First-principles data

PbCd3S2Se2 (Cm, #8), -2% biaxial strain in the (100) plane / PBEsol / calculated Eg^dir 1.309 eV
AsTaO4 (Cmmm), at 4.5 GPa / GLLB-SC / calculated Eg^dir 1.930 eV
Pb2TiZrO6 (P4/mmm) / rSCAN / calculated Eg^dir 1.977 eV
GeSi5C6 (P3m1), on the lattice of SnSi5C6 / PBEsol / calculated Eg^dir 2.973 eV
SnSSe, atomically thin sheet / HSE06+SOC / calculated Eg^dir 2.090 eV
ScCu2AlO4 (P-3m1) / HSE06 / calculated Eg^dir 3.812 eV
KAgPdBr4 (Pmmm, #47) / r²SCAN / calculated Eg^dir 1.212 eV
Mg2SnSiO6 (R3, #146), -1.5% uniaxial strain along [0001] / LDA / calculated Eg^dir 3.560 eV